Simulation summary

compound, symmetry, case, functional, remark, result
cubic Ir2MgSe4, Fd-3m, -, DFT-r2SCAN, -, compression modulus 96 GPa
rhombohedral ReRu7Sc6Sn2, R-3m, -, DFT-r2SCAN, -, ΔEf -0.47 eV atom⁻¹
orthorhombic calcium manganite (CaMnO3), Pnma, -, r2SCANh, -, magnetic moment 0.00 μ_B/atom
monoclinic NaSbSnZn, P21, -, DFT-r2SCAN, -, ρ 5.13 g/cm3; E_coh 2.33 eV atom⁻¹
tetragonal AlFeN2, P-4m2, -, "hybrid HSE06, quasi-harmonic to first order", -, "average linear thermal expansion coefficient at room temperature (HSE06) 3.1 ×10⁻⁶ K⁻¹; mean αL (HSE06, 300–1000 K) 4.7 ×10⁻⁶ K⁻¹; average Grüneisen parameter at room temperature (HSE06) 0.69; isochoric temperature derivative of pressure at room temperature from the HSE06 hybrid functional 1.75 MPa/K"
cubic O7Pd2Y2 (110) surface, Fd-3m, -, DFT-r2SCAN, -, surface energy per unit area 2.30 J m-2
hexagonal Al3CuSrZn, P-6m2, -, "phonons alone in r2SCAN, at 300 K", -, electron mean free path λ at room temperature (r2SCAN) 15.4 nm
hexagonal CuO2Rh, P63/mmc, -, "r2SCAN+U, Reuss's bound at 300 K", -, "bulk modulus at room temperature (Reuss average, r2SCAN+U) 165.8 GPa"
HfNbN2, P63/mmc, -, DFT-r2SCAN, -, magnetic moment 0.00 μ_B/atom
cubic As3Ga4Ge, P-43m, -, DFT-r2SCAN, -, ΔEf -0.27 eV atom⁻¹
orthorhombic LaOSi, Cmcm, -, "Meep, on r2SCAN", -, contrast for dense lines and spaces on the mask 97.2 %; mask ΔBF between two pitches 6.1 nm
monoclinic AsRuSe, Pc, -, r2SCAN+rVV10, -, magnetic moment 0.00 μ_B/atom
trigonal Be3Ni2Si (11-20) surface, P3m1, spin-unpolarized, DFT-r2SCAN, -, vacuum work function 5.00 eV
rhombohedral GaInO4V, R3m, -, DFT-r2SCAN, the magnetic order is undecided, maximum local magnetic moment 1.86 μB; μ0M 0.00 T; Fermi-level spin polarization magnitude 0.00 %; energy advantage of parallel spin alignment over the best alternative arrangement 0.0 meV per magnetic atom
orthorhombic Ca4N5Sc3, Immm, -, DFT-r2SCAN, -, modulus of rigidity 43 GPa; elastic modulus 107 GPa
rhombohedral NbP5Si2Zr, R3m, -, r2SCAN+D4, the magnetic order is undecided, maximum local magnetic moment 0.13 μB; μ0M 0.03 T; Fermi-level spin polarization magnitude 60 %
hexagonal AcGaIn (10-12) surface, P63mc, -, r2SCAN+rVV10, -, surface energy per unit area 0.95 J m-2
Mg2Ti3O8, P4332, -, PBE0, -, calculated band gap Eg 6.02 eV
LaNdRhIrO6, R3, -, Boltzmann equation in r2SCAN, -, mean fractional phonon linewidth at room temperature from r²SCAN Boltzmann transport calculations 35.13 %
orthorhombic AlS4V, I222, -, r2SCAN+rVV10, -, magnetic moment 0.00 μ_B/atom
Ti4GeN3, P63/mmc, (10-11) surface, r2SCAN+rVV10, -, surface energy per unit area 2.15 J m-2
tetragonal Al2O6W, P42/mnm, -, r2SCAN+U, -, clamped-ion dielectric permittivity ε(∞) 4.39; lowest zone-center optical phonon frequency 92 cm⁻¹; maximum zone-center phonon frequency with LO-TO splitting 906 cm⁻¹; lowest IR-active phonon frequency 92 cm⁻¹; static birefringence Δn(0) 0.12
orthorhombic O14Si4SrTa2, Amm2, -, a fit to the RPA's screening (on r2SCAN's bands), -, screening parameter μ 1.27 Å⁻¹
trigonal Al2PSe, P-3m1, -, r2SCAN+rVV10, -, ρ 2.97 g/cm3; energy above the lowest-energy combination of other phases 41 meV per atom; E_coh 4.17 eV atom⁻¹
TiP2Se6, R3, -, r2SCAN+rVV10, -, mean atomic volume 25.8 Å³/atom
monoclinic GaMgN3Ti, Cc, -, DFT-r2SCAN, without LO-TO splitting, highest Γ-point phonon frequency 765 cm⁻¹
orthorhombic AsRh4Si3 (110) surface, Cmc21, -, DFT-r2SCAN, -, surface energy per unit area 1.38 J m-2
rhombohedral Cu3LiRe6S8Te3, R-3c, -, DD-r2SCANH with spin-orbit coupling, -, calculated band gap Eg 1.76 eV
trigonal Bi2Ge2Te5, P-3m1, -, DFT-r2SCAN, -, magnetic moment 0.00 μ_B/atom
tetragonal Ge3O16SiTi4 (101) surface, P-42m, -, DFT-r2SCAN, -, surface energy per unit area 1.03 J m-2
monoclinic Be2HP, P21/c, -, r2SCAN+rVV10, -, compression modulus 83 GPa
Sc3Hf3Os4Ir2, P-3m1, pair: Ir Os, "a learned potential, in random cells that it relaxed and DFT didn't", -, "ordering energy ΔE_ord from a machine-learned interatomic potential, in cells optimised with that potential and not with DFT 3 meV per atom"